Calculated properties

crystal	symmetry	functional	enthalpy of formation [eV atom⁻¹]
MnO₂Rb₂	Pbcn	PBE+U	-1.57